Simulation summary

crystal, symmetry, functional, electronic density of states at the Fermi level N(E_F) [per eV per atom]
CrRhO4, #109, r2SCAN+U, 0.15
Ti3P, #86, DFT-r2SCAN, 0.61
Mg3FePt4, #123, DFT-r2SCAN, 0.30
Ru4AlGe3, #123, DFT-r2SCAN, 0.20
cubic Laves phase MgZn2, -, DFT-r2SCAN, 0.18
V6CoPt, #200, DFT-r2SCAN, 0.87
ordered Ta0.6Nb0.4, #139, DFT-r2SCAN, 1.33
Y4Bi3Te, I4/mmm, r2SCAN+rVV10, 0.25
TiVCo, #38, DFT-r2SCAN, 0.79
CeZnTl, #194, DFT-r2SCAN, 0.34
Lu2Co2Al, Immm, DFT-r2SCAN, 0.74
Sr3Pt3Al, #63, DFT-r2SCAN, 0.43